DFT results

- amorphous TiO₂ surface bearing 4.1 OH groups per nm², tricarbonyl(trimethylenemethane)ruthenium adsorbed on a full inhibitor layer of ethanol (bound by EtOH + OH* → C2H5O* + H2O; 4.1 per nm²), less one molecule per cell,, surface cell area 1.46 nm²: transition-state theory on ωB97M-V//r2SCAN+rVV10 (remark: not checked against measurements; one patch of a glass that a learned potential made; with estimated vibrations) molecular desorption activation energy from the local Arrhenius slope at 250 °C 0.59 eV, log10 of the first-order rate constant for molecular desorption in s⁻¹ at 150 °C 10.5, log10 of the first-order rate constant for molecular desorption in s⁻¹ at 250 °C 11.8, log10 of the first-order rate constant for molecular desorption in s⁻¹ at 350 °C 12.7
- gaseous AlMe(SH)⁻, singlet, anion of: methyl(sulfanyl)aluminium: ωB97X-D3(BJ) q_Hirshfeld(Al) -0.21 e, net Hirshfeld charge on the Me ligand -0.38 e, Hirshfeld charge on the SH ligand -0.41 e
- RP-structured Sr₅Ti₄O₁₃, (001) film at 0% biaxial strain, space group Ccce, the ideal Ruddlesden-Popper cell's axes a ≤ b: DFT (LDA) (remark: the same calculation in PBEsol on the r2SCAN+rVV10 structure missed its lab check) a-axis high-frequency permittivity ε_∞ 5.88, high-frequency relative permittivity ε_∞ in the b direction 5.88, ε_∞ (E ∥ c) 5.69
- SiH2(NEt2)2 adsorbed on bare Si0.5Ge0.5(100), with buckled dimers (p(2×2)), coverage 0.41 per nm², intact: r2SCAN+rVV10 (remark: one random arrangement of the alloy) shortest adsorbate–surface N–Si distance 1.97 angstrom, largest change in d(Si–N) from the free to the adsorbed molecule 0.156 angstrom, largest change in d(C–N) from the free to the adsorbed molecule 0.055 angstrom, largest change in d(Si–H) from the free to the adsorbed molecule -0.020 angstrom
- the gas-phase dissociation Mo(OMe)3 → Mo(OMe)2 + OCH3: r2SCAN-D4//ωB97X-D3(BJ) (remark: not checked against measurements; a ground state's spin is unsure) bond dissociation energy (BDE) at 0 K 4.21 eV
- the gas-phase ligand exchange VOCl3 + BH3 → VH(O)Cl2 + BH2Cl: PBE0-D3(BJ)//ωB97X-D3(BJ) (remark: not checked against measurements) enthalpy change at 298 K from the separated reactants to the singlet activated complex of step 2 of 2 -34.2 kJ mol⁻¹
- the gas-phase reaction MoHCl3(NCMe)2 → MoCl2(NCMe)2 + HCl, NCMe: acetonitrile: transition-state theory on ωB97M(2)//PBE0-D3(BJ) (remark: not checked against measurements; the products need a change of spin) log10(k∞/s⁻¹) at 200 °C -2.3, log10(k∞/s⁻¹) at 300 °C 0.5, log10(k∞/s⁻¹) at 400 °C 2.5
- interstitial hydrogen in amorphous indium gallium oxide (In:Ga = 1:5), charge +1, hydroxyl O bonded to Ga at 1.90 Å and In at 2.27 and 2.35 Å, next O at 2.16 Å from H: DFT (r2SCAN) (remark: a learned potential made the glass; this method's wavenumbers just missed their lab check) harmonic O-H stretching frequency 3606 cm-1, d(O–H) 0.972 angstrom, net charge on H by Bader partitioning 0.59 e
- pristine amorphous Al₂O₃ surface, reaction Al* + 3 Hacac(g) → Al vacancy holding 3 H + Al(acac)3(g) at a top Al atom (originally bonded to 3 O), 1.11 nm² supercell: RPBE//r2SCAN+rVV10 (remark: r2SCAN+rVV10 missed its lab check on which materials etch; one patch of a glass that a learned potential made) overall energy of reaction per atom etched -2.62 eV
- reaction HMe-amd* → Me-amd* + H* on Cu(111), HMe-amd: N,N'-dimethylacetamidine, Me-amd: N,N'-dimethylacetamidinate: rev-vdW-DF2 length of the breaking N-H bond in the transition state 1.51 angstrom, magnitude of the imaginary vibrational wavenumber at the saddle point, slab kept rigid 1122 cm-1, total net Bader charge of the adsorbed species in the TS geometry -0.34 e, ZPE correction to the forward barrier -0.20 eV
- baddeleyite (ZrO₂), Ni interstitial (Niᵢ): r2SCAN with HSE06 band edges (remark: a lower state may be missing; a further charge may be stable) q_max (stable charge states) 3 e, lowest stable net charge 0.00 e
- InGaZnO₄ with an amorphous structure, In atom (bonded to 6 O; 3.90 Å from the defect) at an O vacancy holding two H (charge 0; as two H on metals; the missing O was bonded to 1 Ga and 3 Zn; nearest metals Zn at 1.7 Å, Zn at 1.9 Å, Zn at 2.5 Å, Ga at 3.1 Å and In at 3.4 Å): LAK on r2SCAN geometries (remark: such values missed their lab check, which had only other elements; a learned potential made the glass) QCC C_Q for In-115 140 MHz
- SiF₃ adsorbed on the Si-terminated CoSi₂(111) surface: rev-vdW-DF2 (remark: this method missed its lab check) energy of formation from HF(g), SiH₄(g) and H₂(g) -4.72 eV
- 3C-SiC, Zn incorporated on the Si sublattice (Zn_{Si}), 1×10^20 uncharged defects per cm³, each with 2 unpaired electrons: HSE06 (partly with r2SCAN force constants) + T-matrix and Boltzmann transport (remark: the same calculation in r2SCAN missed its lab check; leaves out scattering by the defect's spin or reorientation; may not be converged in the phonon mesh; rough, as its spin state depends on the k-points) lattice thermal conductivity at room temperature with defect scattering from the mass difference only 299 W/mK, LTC at room temperature with the defect modelled solely by changes in interatomic force constants 217 W/mK
- interstitial H near the interface of orthorhombic Hf0.5Zr0.5O2(100) on amorphous SiO2, 2.7 Å into the amorphous SiO2 from interface 2, bonded to 1 O at charge +1, bonded to 1 Si + 1 Zr at charge -1: DFT (r2SCAN) (remark: one site in one model; its depth differs with its charge; the same calculation in HSE06 missed its lab check) thermodynamic transition level (+1/-1) with respect to the valence band maximum of orthorhombic Hf₀.₅Zr₀.₅O₂ 3.61 eV
- bulk YF3 in Pnma, etch reaction YF3(s) + H(Me2amd)(g) → YF2(Me2amd)(g) + HF(g) (Me2amd = N,N'-dimethylacetamidinate): r2SCAN+rVV10 overall energy of reaction per atom etched 4.81 eV
- Mo at an Ta site in a-Ir₄₅Ta₅₅, avg. over sites: RPBE on r2SCAN geometries (remark: not checked against measurements; a learned potential made the glass; only 2 sites gave a value) formation energy of the substitutional atom, bulk Mo and Ta references 0.17 eV
- amorphous indium-zinc oxide (1:1 In:Zn), In atom (with a share of the trapped electrons; neighbours O at 2.10, 2.20, 2.27 and 2.43 Å; nearest metal Zn at 2.65 Å; 2.84 Å from the defect) at interstitial H (charge -1; as a hydroxyl; nearest metals Zn at 2.3 Å, In at 2.5 Å, In at 2.6 Å, In at 2.8 Å and In at 2.8 Å): DFT (r2SCAN) (remark: a learned potential made the glass; metals trap two of the electrons, and in HSE06 such forms are almost never as stable as charge +1; includes a lasting rearrangement of the glass) gain ΔN_s in sphere-integrated s-state occupation, referenced to the same atom in the defect-free system 0.17
- bare W(110) surface, HfCl4 adsorbed on a full inhibitor layer of trimethoxy(phenyl)silane (bound by SiPh(OMe)3 → SiC9H13O3* + ½ H2; 1.3 per nm²), surface cell area 1.48 nm²: optB88-vdW//r2SCAN+rVV10 (remark: not checked against measurements; the inhibitors move aside, over an unknown barrier) molecular E_ads, negative for exothermic adsorption -1.44 eV
- the gas-phase reaction CH2CHI → C2H2 + HI: optB88-vdW//PBE0-D3(BJ) (remark: not checked against measurements) ΔH_r(T = 298 K) 137.6 kJ mol⁻¹
- inward diffusion of O at the Al-terminated γ-TiAl(110) surface, indices of the four-atom cell, the most weakly bound atom of an adsorbed layer of 4.4 O atoms/nm² (3 per cell), with the others left on the surface, from its most stable site on the surface to that up to 2.15 Å deep: rev-vdW-DF2 (remark: not checked against measurements; the shallow and deep sites lie at nearly one depth) overall barrier height excluding zero-point energy 1.37 eV, zero-point vibrational energy (ZPVE) correction to the barrier height -0.01 eV, attempt frequency at 300 °C 5.7e+12 s⁻¹
- amorphous oxide with a metal composition of In:Ga:Zn = 1:1:2, O atom (bonded to 2 In and 2 Zn at 2.02 to 2.23 Å), defect-free quenched configuration #4: DFT (r2SCAN) (remark: such values missed their lab check; a learned potential made the glass; the sign means little, as η is near 1) ¹⁷O C_Q -1.85 MHz, quadrupole asymmetry parameter η 0.98
- the aqueous cleavage of the W-O bond of WO2(OH)-OWO2OH (a cluster model of WO3) by HO2⁻ (keeping its O-O bond), 3 further explicit waters, etchant at 1 mol/L, a path on which the metal first binds the new group: ωB97M-V/C-PCM//B3LYP-D4 (remark: this method missed its lab check; in ωB97M-V/SMD it lies below a neighboring minimum, so is no barrier from that side; includes the metal's uptake of water; the metal may hold too few waters; forms with a further bridge, which can be much lower, were left out) Gibbs energy ΔG of transition state 2 (transfer of hydrogen) relative to the infinitely separated reactants at 25 °C -102.3 kJ mol⁻¹, ΔG(TS3, W–O cleavage) vs. separated reactants at 25 °C -105.8 kJ mol⁻¹
- gaseous OsMe3, name: trimethylosmium: binary-encounter-Bethe (BEB) theory on Hartree-Fock orbitals with an ωB97M-V threshold (remark: not checked against measurements; Hartree-Fock's electronic state may differ from DFT's) ionization rate constant K_iz for Maxwellian electrons at T_e = 2 eV 8.3e-16 m³/s, ionization rate constant K_iz for Maxwellian electrons at T_e = 3 eV 5e-15 m³/s, ionization rate constant K_iz for Maxwellian electrons at T_e = 5 eV 2.7e-14 m³/s, ionization rate constant K_iz for Maxwellian electrons at T_e = 10 eV 1.2e-13 m³/s
- OH-terminated amorphous SiO₂ (restructured, HF uptake of 4.1 molecules nm⁻²), reaction HF(g) → HF(surface, split or whole), 1.45 nm² supercell: HSE06//r2SCAN+rVV10 (remark: not checked against measurements; a rebuilt layer, which a real surface needn't reach; one patch of a glass that a learned potential made) integral reaction energy at this coverage, averaged from zero coverage -0.84 eV, average reaction energy from 2.8 per nm² to this coverage -0.86 eV
- N-doped amorphous In-Zn-O (one N_O, In:Zn = 1:5), former O site (originally 3 × Zn at 1.90/1.91/1.92 Å, 1 × In at 2.30 Å), E_F at CB edge, vs. 1/2 N₂ and 1/2 O₂: HISS (remark: a learned potential made the glass; not checked against measurements, and a related check on crystals missed; one site in one model; may include the glass's own relaxation) E_f (q = +1) 6.40 eV, E_f (q = -1) 3.80 eV
- gas-phase reaction PbEt2 → PbEt + Et: PBE0-D3(BJ) bond-breaking enthalpy at 298 K 156.1 kJ mol⁻¹, entropy of reaction at 298 K and 1 bar 181 J/(mol K)
- neutral Nb atom interacting with a neutral Sn atom in vacuum, lowest electronic state found, head-on collision, vs. center-of-mass energy: scalar-relativistic PBE0 (remark: not checked against measurements) r_min at 1000 eV 0.700 angstrom, r_min at 3000 eV 0.4973 angstrom
- bare Mo(110) surface, reaction Si(OH)(OtBu)3 → Si(OtBu)3* + OH* (Si(OH)(OtBu)3 = tris(tert-butoxy)(hydroxy)silane), surface cell area 1.12 nm²: r2SCAN+rVV10 (remark: crowded by its periodic images) q_Bader of the reacting Mo atom at the transition state 0.25 e, q_Bader of the reacting Si atom at the transition state 2.18 e, q_Bader of the reacting O atom at the transition state -1.24 e
- monoclinic (P21/c) HfO2 with uncompensated vacancies on 1.56% of the O sites, clamped to the polar phase's (001) plane at +2% biaxial strain, in its own lowest orientation, Hf32O63 cell: DFT (r2SCAN) (remark: not checked against measurements) total energy difference with respect to the Pca2_1 ferroelectric film -88.8 meV per formula unit
- wurtzite AlN alloyed with Ca and Si at 8.33% and 8.33% of the cation sites, respectively, (0001) layer under equibiaxial strain of +2%, one Al₄₀Ca₄Si₄N₄₈ special quasi-random cell, domain-wall-free polarity inversion through the h-BN-like layered structure: DFT (PBEsol) (remark: not checked against measurements) ferroelectric switching energy barrier 276.7 meV per formula unit, reaction energy of polarization switching, E_final − E_initial, without dopant rearrangement 2.6 meV per formula unit, switched charge density along c divided by two (P_s) 122.0 μC/cm²
- the reaction AlHI2* → AlI2* + H* on Al-terminated Al3Ti(110): RPBE//rev-vdW-DF2 (remark: this method puts whole depositions too far uphill) ΔE_rxn (species adsorbed separately) 0.06 eV